triclinic C₈H₁₂S₄ (space group P1̄, #2) | LDA (remark: doubtful) | mean electron mass: 2.68 electron masses
C17H22O5S (space group P1), at 3 GPa | optB86b-vdW | theoretical band gap: 3.0 eV
tetragonal NiCo₄Fe₄Mn (space group P4mm, #99), under uniaxial strain of -3% in the [110] direction | GAM | net moment: 2.1 μB per atom
ZrTi3B2 (space group P1), P1 order with 41% unlike pairs | r²SCAN | density: 5.069 g/cm³ | mean distance to the nearest neighbour: 2.190 Å | lattice constant a: 5.601 Å | lattice constant b: 5.603 Å | lattice constant c: 6.120 Å
AmO2 (space group I41/amd) | AM05+U (remark: doubtful: it includes the strain energy of another functional's geometry) | energy relative to the fluorite structure: 196.5 meV/atom
tetragonal PbZn₂Y₂ (space group P4/mbm, #127) | r²SCAN-L (remark: doubtful: it includes the strain energy of another functional's geometry) | energy of formation: -0.5 eV per atom
trigonal Cu₅CoRu₂ (space group P3m1, #156) | PET-OMat-S (machine-learned potential) | shear modulus (Hill average): 69.49 GPa | Young's modulus (Hill average): 183.5 GPa | elastic constant C11: 289.5 GPa | elastic constant C12: 140.4 GPa | elastic constant C13: 99.62 GPa | elastic constant C33: 279.1 GPa
tetragonal bismuth oxide bromide (space group P4/nmm, #129) | B1WC | theoretical smallest direct gap: 3.467 eV [experiment: smallest direct gap 3.0 eV (293 K, optical absorption)]
orthorhombic TiCu₂MgTe₄ (space group Fmm2, #42) | PBE0 | theoretical band gap: 2.0 eV
HfPt2Se5Te (space group Cm) | rev-vdW-DF2 (remark: doubtful: the gap is so narrow that the bands may be inverted) | hole mass (harmonic mean over directions): 0.727 m_e
monoclinic PbZnCdO₄ (space group P2/m, #10) | PBEsol | volume: 13 Å³ per atom
trippkeite (copper(II) metaarsenite), ε_biax = -1.5% in the (110) plane | rev-vdW-DF2 (remark: doubtful) | mean electron mass: 2.31 electron masses
orthorhombic Ni₂YP₂ (space group Fddd, #70) | PBEsol | energy of formation: -1.0 eV per atom
tetragonal SnInMgSb (space group P4mm, #99), under uniaxial strain of +1.5% in the [001] direction | WC (remark: doubtful) | density of states within about 0.2 eV of the Fermi level: 0.406 states/eV per atom | mean Fermi velocity: 9.282 10⁵ m/s
La2Cr3Si (space group P63/mmc) | rev-vdW-DF2 (remark: doubtful: it includes the strain energy of another functional's geometry) | energy of formation: 0.2 eV per atom
trigonal Ge₃Si₂C (space group P3m1, #156), pressure: 8 GPa | r²SCAN | change in volume: -7.068 %
CuAu-ordered CuInS2 (space group P-4m2), +1% uniaxial strain along [110] | HSE06 | theoretical band gap: 1.2 eV [experiment: unstrained CuInS2 (chalcopyrite): band gap 1.5 eV (direct, rounded value)]
rhombohedral platinum diselenide (PtSe₂) (space group R3̄m, #166) | LDA | theoretical band gap: 0.0 eV [experiment: PtSe2 (1T, P-3m1): band gap 0.62 eV (film, bilayer, scanning tunneling spectroscopy)]
MnAuNiAl (space group Pmmm) | PET-OMat-S (machine-learned potential) (remark: not the ground state) | bulk modulus: 115 GPa
Ga2Au2Sn (space group P3m1) | r²SCAN | density of states within about 0.2 eV of the Fermi level: 0.410 states/eV per atom
Cs3TaSe4 (space group I-42m) | r²SCAN | energy of formation: -1.3 eV per atom
tetragonal Ga₄Ni₈Ti₂ScZr (space group I4/mmm, #139) | PET-OMat-S (machine-learned potential) | shear modulus (Hill average): 45.23 GPa | Young's modulus (Hill average): 123.5 GPa | elastic constant C11: 187.9 GPa | elastic constant C12: 135.0 GPa | elastic constant C13: 135.9 GPa | elastic constant C33: 180.0 GPa
Sb3GaN4 (space group P3m1) | PBEsol | theoretical band gap: 0.4 eV
delafossite YCuO2 (space group R-3m) | HSE06 | theoretical band gap: 4.0 eV [experiment: YCuO2 (phase not stated): optical gap 3.5 eV]